First-principles data

HSE06 gives Ru2RhAl4 in R-3m a formation energy from the elements of -0.8 eV/atom.
LDA predicts that Co2TaAl in P4/mmm (remark: doubtful: it includes the strain energy of another functional's geometry) has a formation energy from the elements of -0.4 eV/atom.
rMS-RPBEl gives SnIn2GeP4 in Fmm2 a formation energy from the elements of 0.0 eV/atom.
MACE-MPA-0 (machine-learned potential) gives BaCuTeO6 in P-31c a formation energy from the elements of -1.4 eV/atom.
PET-MAD-S 1.6 (machine-learned potential) predicts that Zn4S2SeTe in P3m1 has a formation energy from the elements of -0.8 eV/atom.
WC predicts that MoBiF6 in R-3 (remark: doubtful: it includes the strain energy of another functional's geometry) has a formation energy from the elements of -2.3 eV/atom.
OFR2 predicts that spinel MgNi2O4 (remark: doubtful: it includes the strain energy of another functional's geometry) has a formation energy from the elements of -1.5 eV/atom.
r2SCAN gives Cu5FCl4 in I4/mmm a formation energy from the elements of -0.5 eV/atom.
PBEsol predicts that LiZrNiIn in P4_222 has a formation energy from the elements of -0.2 eV/atom.
PET-OMAD-S (machine-learned potential) predicts that TaVAl6 in Amm2 has a formation energy from the elements of -0.3 eV/atom.
HSE06+D3(BJ) predicts that IAtCl2 in P-1 has a formation energy from the elements of -0.4 eV/atom.
WC gives Hg4SSeTe2 in P1 (remark: doubtful: it includes the strain energy of another functional's geometry) a formation energy from the elements of -0.2 eV/atom.
r2SCAN predicts that RuCu3Al4 in P4/mmm has a formation energy from the elements of -0.4 eV/atom.
r2SCAN gives Ag3Au3Sn2 in R3m a formation energy from the elements of 0.0 eV/atom.
LDA gives Ga2AlB2As5 in P1 (remark: doubtful: it includes the strain energy of another functional's geometry) a formation energy from the elements of -0.1 eV/atom.
LDA gives MgMnIrPt in F-43m (remark: not the ground state) a formation energy from the elements of -0.2 eV/atom.
HSE06 gives Nb2PdSe4 in C2/m a formation energy from the elements of -0.8 eV/atom.
PET-OMAD-S (machine-learned potential) predicts that KCdBiBr6 in P312 has a formation energy from the elements of -1.1 eV/atom.
r2SCAN gives LaRhZn in P-62m a formation energy from the elements of -0.7 eV/atom.
optB88-vdW gives Sc7Pd2Te2 in Imm2 (remark: doubtful: it includes the strain energy of another functional's geometry) a formation energy from the elements of -0.8 eV/atom.
LDA predicts that SnH3Br in Cmc2_1 has a formation energy from the elements of -0.2 eV/atom.
PBEsol gives Ir3Si2 in P-3m1 a formation energy from the elements of -0.7 eV/atom.
HSE06+D3(BJ) predicts that C2H4FNO in P-1 (remark: doubtful: it includes the strain energy of another functional's geometry) has a formation energy from the elements of -0.7 eV/atom.
HSE06 gives ScPt2Ge in Cmcm a formation energy from the elements of -1.2 eV/atom.